Computed values

With HSE06 on r²SCAN geometries, we obtain for an O atom (bonded to 3 Ga at 1.84 to 1.98 Å) in amorphous ternary oxide containing gallium and zinc in a mole ratio of 2 to 1 (defect-free, quenched sample 3) (remark: such values missed their lab check; a learned potential made the glass; the sign means little, as η is near 1) a quadrupole coupling C_Q of ¹⁷O of -4.29 MHz.

Calculations on an In atom (neighbours O at 2.12, 2.12, 2.14 and 2.16 Å; H at 1.80 Å; nearest metal Zn at 2.98 Å; 1.8 Å from the defect) at interstitial H (charge -1; as H on metal; nearest metals In at 1.8 Å, In at 2.2 Å, Zn at 2.4 Å, Ga at 3.1 Å and Ga at 3.3 Å) in amorphous form of InGaZnO4 with LAK ΔSCF on r²SCAN geometries (remark: not checked against measurements; a learned potential made the glass; usually not the lowest form at this charge; includes a lasting rearrangement of the glass; without the cell's charged background, about 0.2 eV higher per unit of positive charge) yield a core-level In 3d binding-energy shift (relative to its element's mean in the defect-free film) of 0.09 eV.

With PBEsol (partly with r²SCAN force constants) + T-matrix and Boltzmann transport, we obtain for the point defect W(C) in C (Fd-3m) (charge -1, 1 unpaired electron, no free-carrier scattering, 1e20 defects/cm³) (remark: the same calculation in r2SCAN missed its lab check on dopants that give free carriers; leaves out scattering by the defect's spin or reorientation; rough, as its electronic state depends on the k-points; rough, as its distortion may be an artifact of one k-point; the force constants are rough; sensitive to a small gap between the defect's levels) a mean phonon-defect scattering rate from the force-constant change alone (4 THz) of 2.6 ns⁻¹, a mean phonon-defect scattering rate from the force-constant change alone (6 THz) of 20 ns⁻¹, a mean phonon-defect scattering rate from the force-constant change alone (8 THz) of 130 ns⁻¹, a mean phonon-defect scattering rate from the force-constant change alone (12 THz) of 210 ns⁻¹, a mean phonon-defect scattering rate from the force-constant change alone (16 THz) of 220 ns⁻¹ and a mean phonon-defect scattering rate from the force-constant change alone (24 THz) of 110 ns⁻¹.

Calculations on the reactant complex of the gas-phase ligand exchange Cu(hfac)(cod) + AlH3 → CuH(cod) + AlH2(hfac) (singlet; cod: 1,5-cyclooctadiene, hfac: hexafluoroacetylacetonate) with PW6B95-D3(BJ)//ωB97X-D3(BJ) (remark: not checked against measurements) yield an enthalpy at 298 K relative to the separated reactants of -68.3 kJ/mol.

Calculations on the gas-phase oxidative addition Ru(acac)2(CO) + N2H4 → Ru(acac)2(NH2)2(CO) (acac: acetylacetonate) with PW6B95-D3(BJ)//ωB97X-D3(BJ) (remark: the same calculation in ωB97M-V missed its lab check on activation energies; spin-contaminated) yield a transition-state enthalpy at 298 K (relative to the separated reactants, singlet path, step 2 of 2) of 114.0 kJ/mol.

With r²SCAN molecular dynamics, we obtain for the O PKA in Si2N2O (sinoite structure, axes c < b < a, bonded to 2 Si, 200-atom cell at 0 K, kicked about 3° off [001], 79° from pointing at a bonded neighbour, on a line that passes 0.2 Å from the O atom 4.8 Å ahead, one trajectory after a recoil of 17.2 eV) (remark: may be off, as a trajectory didn't conserve energy well) a time of the highest potential energy of 90.0 fs, a distance of the struck atom from its site (at the highest potential energy) of 4.39 Å, a closest N-N approach in the cell of 2.50 Å, a closest N-O approach in the cell of 2.07 Å, a closest N-Si approach in the cell of 1.61 Å and a closest O-O approach in the cell of 1.27 Å.

With r2SCAN, we obtain for Nb on Hf's site next to interstitial H in monoclinic HfO2 (P21/c) (charge -1, C1 symmetry, local vibrational mode: the 3rd highest of 3) an isotope shift of the harmonic wavenumber (¹⁸O in place of ¹⁶O at a nearby O) of -4.9 cm-1.

Calculations on the recoil ejection of Ga from the surface of pristine In0.5Ga0.5As(110) (kick 25° from the outward normal at a random open azimuth to the Ga atom, which has 3 Ga-As bonds to the surface and lies 0.84 Å below the highest atom, 1.46 nm² cell at 0 K, one trajectory after a recoil of 7.027 eV) with r²SCAN molecular dynamics yield a rise of the Ga (at 13.35 fs) of 0.52 Å, a rise of the Ga (at 26.7 fs) of 1.01 Å, a rise of the Ga (at 44.28 fs) of 1.57 Å, a rise of the Ga (at 60.37 fs) of 2.05 Å, a rise of the Ga (at 77.48 fs) of 2.52 Å and a rise of the Ga (at 99.28 fs) of 3.07 Å.

With binary-encounter-Bethe (BEB) theory on Hartree-Fock orbitals with an ωB97M-V threshold, we obtain for gaseous CoHF (name: fluorohydridocobalt) (remark: not checked against measurements) a total electron-impact ionization cross section at 15 eV of 0.490 Å² and a total electron-impact ionization cross section at 20 eV of 1.38 Å².

Calculations on the 17 non-hydroxyl O atoms (those within 4 Å of the defect) at an O vacancy holding two H (charge +2; as one H on metal and a hydroxyl; the missing O was bonded to 4 In; nearest metals In at 1.9 Å, In at 2.4 Å, In at 2.5 Å, In at 2.9 Å and Zn at 3.5 Å) in amorphous ternary oxide containing indium and zinc in a mole ratio of 2 to 1 with r2SCAN (remark: not checked against measurements; a learned potential made the glass; without the cell's charged background, about 0.2 eV higher per unit of positive charge) yield a mean initial-state O 1s binding-energy shift (relative to the same atoms without the defect) of 0.17 eV.

With LAK on r²SCAN geometries, we obtain for a Zn atom (bonded to 4 O; 2.96 Å from the defect) at an O vacancy (charge +2; the missing O was bonded to 4 Zn; nearest metals Zn at 2.4 Å, Zn at 2.8 Å, Zn at 3.0 Å, Zn at 3.1 Å and Ga at 3.6 Å) in amorphous In-Ga-Zn-O (In:Ga:Zn = 1:3:6) (remark: such values missed their lab check; a learned potential made the glass; includes a lasting rearrangement of the glass) a quadrupole coupling C_Q of ⁶⁷Zn of -23.1 MHz.

With rev-vdW-DF2, we obtain for an ordered monolayer of the phosphonic acid C12H27O3P (R-PO(OH)2 → RPO3* + H2, R = dodecyl) on (111) face of bare nickel (4.81 molecules per nm², 1 per cell) (remark: not checked against measurements; uncertain by about 0.2 μB) a change in the ferromagnetic slab's spin moment on coating of 0.7 μB per molecule.

With HSE06 on r²SCAN geometries, we obtain for BN (P6_3mc) (wurtzite structure, in shear on (0001) along [1-100], other stresses relaxed) (remark: the same calculation in r2SCAN missed its lab check; in r2SCAN an instability sets in before the peak) an ideal shear strength (estimated at r2SCAN's peak strain) of 78.2 GPa.

With DD-PBE0 on HSE06 geometries, we obtain for interstitial Ca in diamond cubic Si (Fd-3m) (charge 0, spin 1, about C3v symmetry, nucleus: Si with 4 Si at 2.31 to 2.49 Å and 1 Ca at 2.56 Å, 2.56 Å from the atom with the most spin, mean of 3 alike) (remark: probably depends on the cell's size; the isotropic part lacks core polarization) an isotropic ²⁹Si hyperfine coupling a of -42.5 MHz and an axial ²⁹Si hyperfine coupling b (A∥ = a + 2b) of -0.81 MHz.

Calculations on Al on Ga's site next to Mn on Ga's site in wurtzite GaN (P63mc) (charge +1, spin 3/2, about C1 symmetry, nucleus: Ga with 4 N at 1.93 to 2.00 Å, 3.22 Å from the atom with the most spin) with r²SCAN on HSE06 geometries (remark: the isotropic part lacks core polarization; in a test radical the isotropic part was over 25% off the all-electron value) yield an isotropic ⁶⁹Ga hyperfine coupling a of 31.8 MHz and an axial ⁶⁹Ga hyperfine coupling b (A∥ = a + 2b) of 1.89 MHz.

With DD-PBE0, we obtain for a-In-Zn-O (In:Zn = 1:5) containing an F_i defect (at a site where it rests at charge -1 as a fluoride ion, with F bonded to Zn at 2.12 Å, Zn at 2.15 Å, Zn at 2.19 Å, Fermi level at the conduction band minimum, against ½F2) (remark: a learned potential made the glass; not checked against measurements; one site in one model) a formation energy (charge -1) of -3.34 eV.

Calculations on the intermediate in the aqueous cleavage of the In-O bond of In(OH)2(H2O)-OZn(OH)(H2O)2 (a cluster model of an oxide of In, Ga, Zn or Sn, such as IGZO or ITO) by HF (3 further explicit waters, etchant at 1 mol/L, a path on which the metal first binds the new group; at this point: with the bond whole and a new group other than water on the metal) with ωB97M-V/SMD//B3LYP-D4 yield a In-O Wiberg bond order (bond to the leaving group) of 0.38, an intrinsic atomic orbital charge on the central In of 1.60 e, an intrinsic atomic orbital charge on the leaving O of -0.98 e and a In-F Wiberg bond order (new bond) of 0.44.

Calculations on a Ga atom (with a share of the trapped electrons; neighbours O at 1.88, 1.89 and 1.90 Å; nearest metal In at 2.73 Å; 1.61 Å from the defect) at an O vacancy (charge 0; the missing O was bonded to 2 In and 1 Ga; nearest metals Ga at 1.6 Å, In at 1.8 Å, In at 2.5 Å, In at 3.3 Å and In at 3.5 Å) in amorphous In-Ga-Zn-O (In:Ga:Zn = 4:1:1) with LAK on r²SCAN geometries (remark: such values missed their lab check; a learned potential made the glass) yield a quadrupole coupling C_Q of ⁷¹Ga of 10.6 MHz and a field-gradient asymmetry η of 0.65.

With r2SCAN, we obtain for a single Ar atom inserted into amorphous Ta36Si14N50 (in one cell, at the highest saddle of the easiest endless path, with nearby atoms N 2.45, N 2.46, Ta 2.52, N 2.54, N 2.56, Ta 2.58, Ta 2.64, Ta 3.09 Å away, without zero-point energy) (remark: not checked against measurements; the chain of hops may not join up in DFT; for H in metallic glasses such barriers are mostly above the measured ones; a learned potential made the glass) an activation energy of permeation (per atom, from Ar gas) of 8.30 eV.

Calculations on the point defect C(i) in ordered Mg0.5Zn0.5O (Pmc2_1) (an ordered alloy, with the pure elements as reservoirs) with r²SCAN with HSE06 band edges (remark: a lower state may be missing; not checked against measurements) yield a formation energy with Fermi level in mid gap of 3.42 eV and a most stable charge with Fermi level in mid gap of 2 e.

With HSE06, we obtain for the point defect Cu(Si) in zinc-blende Si0.5Ge0.5 (an ordered alloy, net spin 0 μB at charge -1 and 1 μB at charge -2) (remark: the spin is unsure; such values missed their lab check) a relaxation energy (charge -1, from the geometry of charge -2) of 0.08 eV, a Huang Rhys factor (charge -1, from the geometry of charge -2) of 5.4, an effective phonon energy (charge -1, along the -1/-2 configuration coordinate) of 15 meV, a relaxation energy (charge -2, from the geometry of charge -1) of 0.08 eV, a Huang Rhys factor (charge -2, from the geometry of charge -1) of 5.4 and an effective phonon energy (charge -2, along the -1/-2 configuration coordinate) of 16 meV.

With PBEsol on r²SCAN geometries, we obtain for the point defect Sb(N) in TaN (P-6m2) (rich limits set by the pure elements or spontaneous vacancies, ignoring other compounds) (remark: not checked against measurements) a solution energy (Ta-rich, Sb from bulk Sb) of 8.38 eV and a solution energy (N-rich, Sb from bulk Sb) of 11.05 eV.

With HSE06 ΔSCF on r²SCAN geometries, we obtain for the Sr(Zr)–Si(Zr) pair in monoclinic ZrO2 (charge -2, atom: O with 1 Si at 1.61 Å, 1 Zr at 2.22 Å and 1 Sr at 2.43 Å, 1.6 Å from the defect) (remark: such values missed their lab check) a core-level O 1s binding-energy shift (relative to the same site in the perfect crystal) of 0.11 eV and a core-level O 1s binding-energy shift (relative to the mean over O's sites in the perfect crystal) of -0.14 eV.

With r²SCAN + T-matrix and Boltzmann transport, we obtain for a substitutional vanadium impurity at the In site in InN (charge +2, no free-carrier scattering, 1e20 defects/cm³, 300 K, relaxation-time approximation) (remark: this method missed its lab check on dopants that give free carriers; the defect's scattering is probably a little low; the change in the bonds probably reaches beyond the atoms calculated) a phonon frequency (below which 50% of the heat is carried) of 1.6 THz and a phonon mean free path (below which 50% of the heat is carried) of 480 nm.

With r²SCAN-D4/SMD//B3LYP-D4, we obtain for the aqueous Ge(OH)F2-SiH3 + F⁻ reaction (Ge–Si cleavage, SiGe cluster model) (3 further explicit waters, etchant at 1 mol/L, associative path) (remark: this method missed its lab check) a Gibbs energy of the reactant complex relative to the separated reactants (25 °C) of 11.9 kJ/mol, a Gibbs energy of the intermediate relative to the separated reactants (adduct, 25 °C) of -9.1 kJ/mol, a Gibbs energy of the second transition state relative to the separated reactants (Ge-O forms, Ge-Si breaks and H transfer, 25 °C) of 132.0 kJ/mol and a Gibbs energy of the product complex relative to the separated reactants (25 °C) of -32.2 kJ/mol.

With HSE06 ΔSCF, we obtain for an O atom (bonded to 3 Si at 1.75 to 1.81 Å; 2.5 Å from the defect's centre; 0.4 Å into the Si from the interface) at interstitial H (charge +1; 0.1 Å into the amorphous SiO2 from the interface) in a stack of SiO2/Si(110) interface (remark: atoms' shifts narrowly missed their lab check; one small model of the interface; includes this model's interface dipole) a core-level O 1s binding-energy shift (relative to the mean line inside the amorphous SiO2 without the defect) of 1.18 eV.

With HSE06 on r²SCAN+rVV10 geometries, we obtain for Zn and Ti co-doped wurtzite Al0.75Sc0.25N (8.33% and 8.33% of cation sites, respectively) (stress-free, one quasi-random Al28Sc12Ti4Zn4N48 cell) (remark: this method missed its lab check) a calculated band gap (counting any defect levels) of 2.85 eV.

Calculations on the protolytic ligand substitution of ReCl5(g) with HN(CH3)2(g) that produces Re(N(CH3)2)Cl4(g) and releases HCl(g) with PW6B95-D3(BJ)//ωB97X-D3(BJ) (remark: the same calculation in ωB97M-V missed its lab check on activation energies; strong spin-orbit coupling is left out) yield an activation enthalpy at 298 K (from separated reactants, triplet path) of 13.3 kJ/mol.

Calculations on an In atom (bonded to 5 O; 3.20 Å from the defect) at interstitial H (charge -1; as H on metal; nearest metals In at 1.8 Å, In at 2.0 Å, Zn at 2.4 Å, Zn at 2.7 Å and In at 3.2 Å) in amorphous In-Ga-Zn-O (In:Ga:Zn = 2:1:2) with LAK on r²SCAN geometries (remark: such values missed their lab check, which had only other elements; a learned potential made the glass; usually not the lowest form at this charge) yield a quadrupole coupling C_Q of ¹¹⁵In of -114 MHz.

Calculations on TaBr5 adsorbed on Si-terminated TaSi2(10-12) precovered with 7.9 Cl per nm² (1.53 nm² cell) with rev-vdW-DF2 (remark: the surface itself rearranges; the layer rearranges into a lower form than its reference; may include a further rebuilding of the surface) yield a longest Ta-Br bond length within the adsorbate of 2.49 Å.

With PBEsol, we obtain for the band of the Si-O stretch of OH bonded to Si (2 modes per cell) at the reacting site before the step O-H* + HfCl4 → O-HfCl3* + HCl on α-quartz SiO2(0001) with 9.7 geminal silanols per nm² (1.4 nm² cell) (remark: not checked against measurements) an infrared intensity (per cell, field normal to the surface) of 98 km/mol.

With PBE0-D3(BJ)//ωB97X-D3(BJ), we obtain for the homogeneous gas reaction in which PtH(CH3)(CO)2 and AlH3 swap ligands to yield PtH2(CO)2 and AlH2(CH3) (remark: not checked against measurements) a reaction enthalpy at 298 K of -53.1 kJ/mol.